Computed values

When orthorhombic NbTa14Zr (Cmmm) is calculated with r2SCAN, the calculated band gap is 0.0 eV.

When monoclinic C7H10O4S2 (Cc) is calculated with r²SCAN+rVV10, the mean electron effective mass is 5.80 electron masses.